adsorbed N2 on the ruthenium (0001) surface already bearing 1.9 methylcyclopentadienyl groups per square nanometer, periodic surface cell of 1.59 square nanometres / optB88-vdW//rev-vdW-DF2 (remark: the same calculation in rev-vdW-DF2 missed its lab check on clean surfaces) / adsorbate binding energy (negative = attractive): -0.83 eV
adsorbed CH3OH on Ir(111) with preadsorbed O at 9.7 atoms/nm², periodic surface cell of 1.03 square nanometres / optB88-vdW//rev-vdW-DF2 (remark: the same calculation in rev-vdW-DF2 missed its lab check on clean surfaces; the layer rearranges into a higher form than its reference, and a lower one may exist; the search may have missed a lower arrangement of the layer) / adsorbate binding energy (negative = attractive): -0.66 eV / coverage-induced change in adsorption energy from the clean surface (positive if weaker): 0.06 eV